First-principles data

Crystal; Space group; Case; Method; Remark; Result
TaMoN2; P-6m2; Nb substituting for Ta, 1 in 9; revPBE; -; electronic density of states near the Fermi level (within about 0.4 eV) 0.428 states/eV per atom
Li4RhH4; I4/m; -; DFT-PBEsol; -; electronic density of states near the Fermi level (within about 0.4 eV) 0.142 states/eV per atom
cobalt oxide Co₅O₈; F-43m, no. 216; -; DFT-r2SCAN; doubtful; "electronic density of states near the Fermi level (within about 0.4 eV) 0.657 states/eV per atom; spin polarization near EF 31.65 %"
intermetallic LiIn; Pm-3m, no. 221; neutral Li vacancy, 32-atom cell; DFT (LDA); -; electronic density of states near the Fermi level (within about 0.4 eV) 0.312 states/eV per atom
intermetallic Mg₃Pt₂Al; Fd-3m, no. 227; Au dopant on a Pt site, 1 in 8; DFT-PBE; -; electronic density of states near the Fermi level (within about 0.4 eV) 0.364 states/eV per atom
Ta4Se5S3; -; sheet; DFT-PBE; -; electronic density of states near the Fermi level (within about 0.4 eV) 0.585 states/eV per atom
intermetallic RuCuAl₃; I4mm, no. 107; Ge dopant on an Al site (next to 2 Al, 4 Cu and 4 Ru), 1 in 15; optB88-vdW; doubtful; electronic density of states near the Fermi level (within about 0.4 eV) 0.335 states/eV per atom
BaCu3Ga4; P4/mmm; neutral Ba interstitial, 32-atom cell; DFT-PBE; -; electronic density of states near the Fermi level (within about 0.4 eV) 0.361 states/eV per atom
intermetallic V₄Zn₅; I4/mmm, no. 139; In dopant on a Zn site (8-fold site), 6.67% In; WC; doubtful: the average over energy may be far from the value at the Fermi level itself, and can even change the other way; electronic density of states near the Fermi level (within about 0.4 eV) 0.622 states/eV per atom
ordered Hf₀.₅Zr₀.₅N; P-3m1, no. 164; Ta dopant on a Hf site (site 1 of 2), 16.7% Ta; rev-vdW-DF2; -; electronic density of states near the Fermi level (within about 0.4 eV) 0.326 states/eV per atom
rock-salt LaSe; -; -; WC; -; electronic density of states near the Fermi level (within about 0.4 eV) 0.533 states/eV per atom
Nb₂CIn MAX phase; P6₃/mmc, no. 194; W dopant on a Nb site, 1 in 16; DFT-r2SCAN; -; electronic density of states near the Fermi level (within about 0.4 eV) 0.430 states/eV per atom
W3Mo5N8; Cm; -; r²SCAN+SOC; -; electronic density of states near the Fermi level (within about 0.4 eV) 0.347 states/eV per atom
Zn₃Sb₂P₄; P-43m, no. 215; -; DFT-r2SCAN; -; "electronic density of states near the Fermi level (within about 0.4 eV) 0.211 states/eV per atom; Hill-averaged shear modulus GH 5.11 GPa; polycrystalline Young's modulus (Hill) 14.90 GPa; single-crystal elastic constant C11 80.00 GPa; single-crystal elastic constant C12 49.05 GPa; single-crystal elastic constant C44 1.88 GPa"
C49 ZrSi₂; -; neutral Zr vacancy, 54-atom cell; DFT-PBEsol; -; electronic density of states near the Fermi level (within about 0.4 eV) 0.224 states/eV per atom
niobium molybdenum nitride NbMoN₂; P-3m1, no. 164; W dopant on a Mo site, 1 in 8; LAK; -; electronic density of states near the Fermi level (within about 0.4 eV) 0.419 states/eV per atom